DFT results

Ba5Se4S [Immm], (001) surface, ending in half a plane of BaSe over BaSe, BaSe and BaSe, from the bulk band edges; HSE06 hybrid DFT; ionization potential: 5.0 eV
LaCaPS(10$\bar{1}$7) slab [R3m], top layer a half-occupied layer of S, then La, from the bulk band edges; r2SCAN+rVV10; ionization potential: 4.5 eV